With LDA, we obtain for the CrB-type MnB(001) surface (slab thickness = 13.2 Å) a DOS within ~0.2 eV of E_F of 0.421 states/eV per atom, a spin polarisation in the vicinity of the Fermi level of 5.68 % and a largest single-site spin moment (m_max) of 3.099 μ_B.
With HSE06, we obtain for the monoclinic Au7Ag5(010) surface (space group #12) (slab thickness = 13.0 Å) a DOS within ~0.2 eV of E_F of 0.225 states/eV per atom.